Computed values

compound & space group & system & theory & remark & result & experiment \\
\hline
Ga$_{4}$Al$_{2}$Te$_{7}$ & P31m & - & a learned potential, on a structure that the potential relaxed and DFT didn't & - & V$_{MLIP}$ (MLIP-relaxed geometry, not DFT-relaxed) 29.69 Å^3/atom; MLFF formation energy E$_{form}$ of the MLFF-optimised structure without DFT re-optimisation -0.380 eV/atom; MLIP energy above competing phases (MLIP-relaxed structure, no DFT relaxation) 110 meV/atom & - \\
KFe$_{3}$Mo$_{2}$O$_{11}$ & P321 & - & r2SCAN+U, by a search for non-collinear orders & - & net magnetic moment (non-collinear calculation) 0.00 μB per formula unit & - \\
Ni2InGaO5 & P-1 & - & r2SCAN+U & the magnetic order is undecided & site magnetic moment (max.) 1.70 Bohr magnetons; net magnetization 0.24 T; E(lowest non-FM order) − E(FM) -37 meV per magnetic atom & - \\
GaCrMoTe$_{4}$ & P3m1 & - & r2SCAN+rVV10 & - & density 6.67 g/cc; formation energy with respect to competing phases 65 meV/atom; electronic DOS g(E$_{F}$) 0.21 per eV per atom & - \\
Mg$_{4}$BAsSe$_{4}$ & Cm & - & r2SCAN+rVV10 & - & cell volume per atom 20.3 Å^3/atom & - \\
LiGaAl$_{2}$As$_{2}$Se$_{2}$ & P-4m2 & light: 520, lifetime: 1, gap: HSE06, bands: semilocal & HSE06, with r2SCAN's spin-orbit correction & - & computed absorber band gap in the cell 2.29 eV & - \\
IrVO3 & Pm & - & r2SCAN+U & - & density 9.07 g/cc; formation energy with respect to competing phases 75 meV/atom; electronic DOS g(E$_{F}$) 0.28 per eV per atom & - \\
MgAlH5 & P21/c & - & r2SCAN & - & shear modulus 34 GPa; E 82 GPa & - \\
ordered Fe$_{3}$Ge$_{0.5}$Si$_{0.5}$ & P4/mmm & - & r2SCAN & - & cell volume per atom 11.6 Å^3/atom & - \\
NiPd$_{4}$Au$_{6}$ & C2/m & - & OFR2 & - & ΔE$_{f}$ -0.04 eV/atom & - \\
Sr$_{2}$La$_{2}$FeTi$_{3}$SiN$_{7}$ & P2$_{1}$/m & - & r2SCAN & - & site magnetic moment (max.) 2.32 Bohr magnetons; net magnetization 0.00 T; magnitude of the spin polarisation of the Fermi-level density of states 0.00 % & - \\
NiAs-type CrSe & - & - & r2SCAN & - & density 5.65 g/cc; formation energy with respect to competing phases 38 meV/atom; cohesive energy E$_{c}$ 3.69 eV/atom; electronic DOS g(E$_{F}$) 0.32 per eV per atom & density = 6.1 g/cm³ (hexagonal, 298 K) \\
FeO & Pm-3m & - & r2SCAN+U & - & shear modulus 81 GPa; E 209 GPa & FeO (cubic, Fm-3m): shear modulus = 46.8 GPa (single crystal, isotropic average, zero-pressure intercept of linear fit below 4.7 GPa, GHz ultrasonic interferometry) \\
ZnRh$_{2}$SiS$_{6}$ & P2$_{1}$/c & - & r2SCAN+rVV10 & - & ΔE$_{f}$ -0.64 eV/atom & - \\
HoIr$_{3}$B & Pm-3m & - & r2SCAN & with spin-orbit coupling & formation energy with respect to competing phases 44 meV/atom & - \\
Ni$_{2}$Ga$_{2}$O$_{5}$ & C2 & - & r2SCAN+U & - & computed E$_{g}$ 2.37 eV & - \\